{"formula": "CuP15", "sg": "P21/c", "xc": "r2SCAN", "density [g/cm³]": 2.34, "cohesive energy [eV/atom]": 3.47}